Calculated properties

HSE06 on r2SCAN geometries gives an O atom (bonded to 3 Ga; 3.06 Å from the defect) at an O vacancy (charge +2; the missing O was bonded to 2 Ga and 1 Zn; nearest metals Zn at 2.1 Å, Ga at 2.4 Å, Ga at 2.6 Å, Ga at 2.9 Å and Ga at 3.2 Å) in amorphous GaZnO_x (Ga/Zn = 5/1) (remark: such values missed their lab check; a learned potential made the glass) a ¹⁷O C_Q of 5.39 MHz. HSE06 ΔSCF on r2SCAN+rVV10 geometries predicts that a surface Hf atom (bonded to 4 O, and to C of the adsorbate; 0.9 Å below the adsorbate-free surface's top heavy atom) beside intact adsorbed SiMe3(NHSiMe3) on HfO2(001) (monoclinic, clean surface) (coverage 0.95 per nm²) (remark: its lab check passed, but had no case like this; the surface is metastable, as it has a lower form; its calibration, in a metal, may not carry over; at best metastable, as a reacted form is lower; a bond of the surface opens; less sure for a transition metal in a compound) has a Hf 4f7/2 binding energy (referenced to the vacuum level of the adsorbate-free surface, calibrated to one measured line) of 22.37 eV. transition-state theory with Eckart tunneling on PW6B95-D3(BJ)//ωB97X-D3(BJ) gives the gas-phase ligand exchange MoOCl4 + In(CH3)3 → MoO(CH3)Cl3 + In(CH3)2Cl (remark: not checked against measurements; part of the path wasn't followed, so the barrier may be higher; overstated, as the saddle lies below the reactants) a log10(k_∞/cm³ molecule⁻¹ s⁻¹) at 100 °C of -13.8, a log10(k_∞/cm³ molecule⁻¹ s⁻¹) at 200 °C of -14.3, a log10(k_∞/cm³ molecule⁻¹ s⁻¹) at 300 °C of -14.6 and a log10(k_∞/cm³ molecule⁻¹ s⁻¹) at 400 °C of -14.7. r2SCAN predicts that (111) cleavage through a layer of interstitial B in Rh [Fm-3m, no. 225] (4.0 B per nm² or 1 per 4 primitive cells of the plane, neutral cell, cut between atomic planes 2.19 Å apart) (remark: not checked against measurements; r2SCAN probably overstates the clean faces' magnetism) has an E_seg per B atom (bulk → relaxed cleavage surface, negative values weaken cohesion) of -0.15 eV, a relative shift of the relaxed separation work from the pure-crystal value of -2.2 % and a relaxed work of separation W_sep (both surfaces combined) of 4.44 J/m^2. r2SCAN with half a core hole predicts that an O atom (of a hydroxyl; neighbours Zn at 2.10 Å (which has 4 O), In at 2.18 Å (6 O), In at 2.35 Å (5 O); H at 0.996 Å; 1.0 Å from the defect) at interstitial H (charge +1; as a hydroxyl; nearest metals Zn at 2.2 Å, Zn at 2.5 Å, In at 2.6 Å, In at 2.8 Å and In at 2.8 Å) in a-In–Ga–Zn–O with cation ratio In:Ga:Zn = 1:1:2 (1 eV broadening, energy scale calibrated to ZnO's measured peak) (remark: such values missed their lab check; a learned potential made the glass) has a photon energy at which the O K-edge absorption cross section first reaches 0.25 Mb of 533.30 eV, an O K-edge XAS centroid (528–548 eV) of 539.76 eV and a photon energy at the only peak of the oxygen K-edge X-ray absorption spectrum of 540.5 eV. HSE06-D3(BJ)//r2SCAN+rVV10 gives the ligand transfer F* + SiH2Cl2 → Cl* + SiH2FCl, which hands Cl to a top Ga atom (originally bonded to 3 F and 2 O) on fluorinated β-Ga2O3(010) with 11.6×10¹⁴ F/cm² (1.37 nm² cell) (remark: r2SCAN+rVV10 missed its lab check on barriers; a lower path may exist; the surface is metastable, as it has a lower form) an activation barrier relative to the adsorbed state of 0.07 eV, an apparent activation barrier relative to the separated reactants of -0.73 eV and a reverse activation energy from the adsorbed products of 0.21 eV. LDA predicts that N,Cl-codoped polar orthorhombic ZrO2 (Pca2_1) with N on 3.12% and Cl on 3.12% of the anion sites (stress-free, Zr32O60N2Cl2 cell, uniform polarization reversal through the tetragonal structure) (remark: the same calculation in r2SCAN+rVV10 missed its lab check; real films switch at far lower fields) has an intrinsic E_c from the steepest slope of the path (forward) of 11.0 MV/cm and a backward-switching intrinsic E_c, from the steepest gradient of the energy–polarization path of 10.0 MV/cm. DD-RSH-CAM predicts that Pd on Al's site in Al2SbAs [P-4m2] (an ordered alloy) (remark: spin-orbit coupling matters here, and is left out; less sure for a partly filled d or f shell; a charge may not be stable) has a charge-state transition level (−/2−) referenced to the VBM of 1.32 eV and a charge-state transition level (−/2−) under the CBM of 0.10 eV. ωB97X-D3(BJ) gives the transition state of the gas-phase ligand exchange CrO2Cl2 + Al(N(CH3)2)3 → CrO2(N(CH3)2)Cl + Al(N(CH3)2)2Cl (singlet path) an absolute frequency of the imaginary mode of 46 cm^-1 and a sum of Hirshfeld charges on the atoms of the first reactant of 0.09 e. TASK on r2SCAN geometries gives β-Ga2O3 (space group C2/m) doped with 1.6×10²¹ cm⁻³ Ta (4.17% substitution on the Ga sublattice) (periodic array of neutral dopants, site beside 6 O, at the undoped r2SCAN lattice, site symmetry m, no spin-orbit coupling) (remark: not checked against measurements; dopant states pin the Fermi level, so the carrier count is an estimate) an E_F − E_C (rigid-band approximation, undoped host at the same electron concentration) of 1.088 eV and a rigid-band density of states at the Fermi level of the undoped host at the same electron concentration of 2e+21 per eV per cm³. HSE06 on r2SCAN geometries gives an In atom (bonded to 5 O; 3.43 Å from the defect) at two interstitial H from a split H2 (charge 0; as one H on metal and a hydroxyl; the metals nearest to either H are In at 1.8 Å, Ga at 2.6 Å, In at 2.7 Å, In at 2.7 Å and In at 2.8 Å) in amorphous InGaO_x (In/Ga = 2/1) (remark: such values missed their lab check, which had only other elements; a learned potential made the glass) a QCC C_Q for In-115 of -322 MHz. r2SCAN+rVV10 predicts that the reaction CoCp(CO)2 → Co(C5H5)(CO)* + CO* (dissociative adsorption) on clean copper (100) surface (1.01 nm² cell) (remark: this method missed its lab check on barriers; a higher saddle may lie on the way; a structure isn't fully relaxed) has a relative energy of the transition state (zero = separated reactants) of -1.48 eV and a reverse barrier of 0.52 eV. r2SCAN+rVV10 on rescaled rev-vdW-DF2 geometries gives Rh replacing one Ni atom in the topmost atomic layer of the Ni-terminated (100) surface of δ-Ni2Si (axes b < a < c) (remark: the same calculation in rev-vdW-DF2 missed its lab check on pure metals; run without spin, though it may be magnetic) a segregation energy ΔE_seg referenced to a like site 4.4 Å beneath the surface (negative values favour this site) of 0.08 eV. PBE0-D3(BJ)//ωB97X-D3(BJ) predicts that the gas-phase insertion MoH2(EtCp)2 + SiH2 → MoH(EtCp)2(SiH3) (remark: the same calculation in ωB97M-V missed its lab check on transition metals' reaction enthalpies) has a Δ_rH(298 K) of -288.2 kJ mol⁻¹. PBEsol on r2SCAN+rVV10 geometries gives a freestanding ZrO2 membrane with (-111) faces and 6 cation layers, derived from the monoclinic P21/c polymorph (bare, doped with 1 Al for Zr and 1 F for O per 44 Å² cell, dopants in the second cation layer) (remark: the same calculation in r2SCAN+rVV10 missed its lab check) a segregation energy relative to the film center (negative = favorable) of -0.226 eV per Al. r2SCAN+rVV10//rev-vdW-DF2 gives the reaction Co(CO)3(NO)* → Co(CO)3* + NO* on Si-terminated CoSi2(111) precovered with 5.4 CH3 per nm² (1.12 nm² cell) (remark: the same calculation in rev-vdW-DF2 missed its lab check on clean surfaces' barriers; the surface itself rearranges; the clean surface's value is doubtful; it binds differently on the clean surface) a transition-state destabilization relative to the clean surface, both energies referenced to the gas (positive = less stable) of -0.77 eV. r2SCAN+rVV10 gives the band of the antisymmetric N-C stretch of CH3 bonded to N (3 modes per cell) at the reacting site after the step Zn-O-H* + Hf(NMe2)4 → Zn-O-Hf(NMe2)3* + HNMe2 (earlier: ZnMe2 binds at O-H and loses Me as CH4, then H2O replaces the grafted group's Me with OH, releasing CH4) on (101) surface of α-cristobalite SiO2 with 4.9 Q³ silanols/nm² (1.6 nm² cell) (remark: not checked against measurements; the product may have lower forms) an absolute IR intensity A per cell (E-field perpendicular to the surface) of 41 km/mol. r2SCAN gives an O vacancy with 2 N in place of 2 O beside it near the interface of monoclinic HfO2(001) on amorphous SiO2 (0.2 Å into the monoclinic HfO2 from interface 1) (remark: one site in one model; a metastable level in HSE06; involves a charge at which two N have bonded as N2 or its anion; a nearby site is lower; a lower state of another sort isn't counted; the defect moves or rebonds away from this site; includes a wider rearrangement of the stack; the same calculation in HSE06 missed its lab check) an E_t − E_V (+4/+3, m-HfO2) of 1.16 eV. a mean-field microkinetic model on r2SCAN+rVV10//rev-vdW-DF2 (worse than guessing on published processes) gives thermal ALD of HfN on Hf/N-terminated HfN(100) from HfCpCl3, then NH3, then H2 (doses: 10 Pa for 2 s then 100 Pa for 10 s then 100 Pa for 10 s, with 5 s purges) (remark: this model missed its lab check; the model lacks some of a nitride's states, so a lack of growth may be false; growth from the precursor alone may be false; the model has no sink for the precursor's carbon, so any that stays limits growth; no growth of HfN, with solid C favoured; that may be false, as this functional puts deposition too far uphill) a net Hf GPC at 400 °C of 0.00 atoms/nm² and a net N GPC at 400 °C of 0.0060 atoms/nm². r2SCAN predicts that Re at the Al position in Al3InAs4 [P-43m, no. 215] (an ordered alloy) has a nearest-neighbor Re-As distance (charge state +2) of 2.42 Å, a Re displacement from the ideal lattice site, charge state +2 of 0.02 Å, a nearest-neighbor Re-As distance (charge state +1) of 2.43 Å, a Re displacement from the ideal lattice site, charge state +1 of 0.01 Å, a nearest-neighbor Re-As distance (charge state 0) of 2.43 Å and a Re displacement from the ideal lattice site, charge state 0 of 0.01 Å. HSE06 predicts that vanadium at the Ge position in argutite (GeO2) (charge -1, spin 1, about D2h symmetry, nucleus: Ge with 6 O at 1.84 to 1.93 Å, 2.87 Å from the atom with the most spin, mean of 2 alike) has a nuclear quadrupole coupling constant C_Q of ⁷³Ge of -25.3 MHz, an asymmetry of the EFG tensor of 0.36, a Voronoi atomic spin population ρ of 0.007 electrons, a s-orbital spin population in the atom's PAW sphere of 0.007 electrons and a spin-up minus spin-down p occupation in the atom's PAW sphere of 0.002 electrons. LAK on r2SCAN geometries gives a Zn atom (bonded to 4 O; 2.35 Å from the defect) at interstitial H (charge -1; as a hydroxyl; nearest metals Zn at 2.3 Å, Zn at 2.5 Å, Zn at 2.8 Å, Zn at 3.0 Å and Zn at 3.4 Å) in amorphous GaZnO_x (Ga/Zn = 1/5) (remark: such values missed their lab check; a learned potential made the glass; metals trap two of the electrons, and in HSE06 such forms are almost never as stable as charge +1; includes a lasting rearrangement of the glass) a QCC C_Q for Zn-67 of 32.3 MHz. harmonic transition-state theory on RPBE//rev-vdW-DF2 predicts that the reaction Sc(acac)3* → Sc(CH3C(O)CHC(CH2)O)(acac)2* + H* on Sc/Si-terminated ScSi(010) (axes c < a < b) (acac: acetylacetonate) has a lg(k_fwd/s⁻¹) at 200 °C of 5.3, a lg(k_fwd/s⁻¹) at 300 °C of 6.7, a lg(k_fwd/s⁻¹) at 400 °C of 7.7, a log₁₀(k_−1/s⁻¹), reverse step, per site with θ = 1 for each reacting adsorbate, T = 300 °C of 3.2 and a log10 of the fraction of gas-phase collisions with the surface that lead to reaction at 300 °C of 0.0. ωB97X-D3(BJ) gives an intermediate of the gas-phase protolysis Pt(CH3)2CpCl + HCl → Pt(CH3)CpCl2 + CH4 (singlet, whose only reacting bonds are the old Pt-C and the new H-C) a r_Pt–C (bond cleaved in the reaction) of 2.47 Å, a Pt-C Mayer bond order (bond broken by the reaction) of 0.38, a r_H–Cl (bond cleaved in the reaction) of 2.35 Å, a H-Cl Mayer bond order (bond broken by the reaction) of 0.16, a distance between the Pt and Cl atoms that become bonded in the reaction of 3.49 Å and a MBO(Pt–Cl) for the bond formed during the reaction of 0.16.